tetragonal Sr₂Pd₃ZnGe₄ in P-4m2, No. 115 by r2SCAN meta-GGA => width of hyperbolic range 0.00 eV, mean interband ε2 from 800 to 2500 nm 30
La6AuSe5 in C2/m by r2SCAN+rVV10 => width of hyperbolic range 0.00 eV, mean interband ε2 from 800 to 2500 nm 31